{"compound": "ordered Hf0.5Zr0.5O2", "space_group": "Pmmn", "system": "(100) slab, 3.6 Å film", "method": "PBEsol", "ionization energy [eV]": 6.16}
{"compound": "HfSnS4", "space_group": "Imma", "system": "(110) surface, 10.3 Å film", "method": "LDA", "remark": "doubtful: it includes the strain energy of another functional's geometry", "surface energy per unit area [J m-2]": 0.51}